First-principles data

1. Li4Sr3SnGeN6 (Cm): PBEsol bulk modulus 82 GPa
2. RhPt5 (Cmmm): MACE-MPA-0 (machine-learned potential) bulk modulus 246 GPa
3. MgZrGa2 (P4/mmm, #123): r2SCAN bulk modulus 93 GPa
4. K2CaI4 (C2/m, #12): PBEsol bulk modulus 12 GPa
5. Mg3Cd2HgSe6 (P3m1): PET-MAD-S 1.6 (machine-learned potential) bulk modulus 48 GPa
6. Sr2STe (R-3m): PBEsol bulk modulus 43 GPa
7. Mn8B3C (P422, #89): PBEsol bulk modulus 355 GPa
8. CsLi2AsBr6 (R-3, #148): optB88-vdW bulk modulus 18 GPa
9. CsRbK2ZnAs2 (R3m, #160): MACE-MPA-0 (machine-learned potential) bulk modulus 12 GPa
10. KYIn2I6 (R3, #146): PET-OMAD-S (machine-learned potential) bulk modulus 12 GPa
11. Na4LiInO4 (C2): PBEsol bulk modulus 53 GPa
12. ordered BaMgAl2.5Ga0.5 (C222, #21): PBEsol (remark: doubtful: it relaxed to a cell whose proportions differ from the given one's by over 8%) bulk modulus 48 GPa
13. Ga2Al2PBi3 (Amm2, #38): PBEsol bulk modulus 48 GPa
14. Lu2OSeF2 (R-3m, #166): PBEsol bulk modulus 123 GPa
15. TiAuGa (F-43m): PET-OMAD-S (machine-learned potential) bulk modulus 127 GPa
16. SrBaZnN2 (I4mm, #107): PBEsol bulk modulus 64 GPa